Simulation summary

Formula, Symmetry, Case, Functional, Remark, Result
LaSi4C4, P-6m2, -, WC, -, DOS near EF (about ±0.2 eV) 0.357 states/eV per atom
hexagonal NbMoIr6, #187, +1.6% axial strain in the [1-100] direction, DFT-PBEsol, "doubtful: the average over energy may be far from the value at the Fermi level itself, and can even change the other way", DOS near EF (about ±0.2 eV) 0.481 states/eV per atom
rhombohedral TaCrW2C3, #160, with the lattice vectors of TaNbW2C3, v2-sregTM, -, DOS near EF (about ±0.2 eV) 0.671 states/eV per atom
Ta3Nb, Cmcm, +1.12% shear strain between [001] and [100], WC, -, DOS near EF (about ±0.2 eV) 1.346 states/eV per atom
Y4InGaN2, P-6m2, -, DFT-HSE06, -, DOS near EF (about ±0.2 eV) 0.436 states/eV per atom
monoclinic Ba2InSbP, #11, -, DFT-r2SCAN, -, DOS near EF (about ±0.2 eV) 0.449 states/eV per atom
B2 W0.5Mo0.5, -, +2% biaxial (001) strain at constant perpendicular cell length, DFT-PBEsol, -, DOS near EF (about ±0.2 eV) 0.538 states/eV per atom; avg. Fermi velocity vF 6.090 10⁵ m/s; strain energy 25.79 meV atom⁻¹; avg. in-plane stress (+ = tension) 13.05 GPa
monoclinic Hf2TiSe4Te2, #12, -, rev-vdW-DF2, -, DOS near EF (about ±0.2 eV) 0.289 states/eV per atom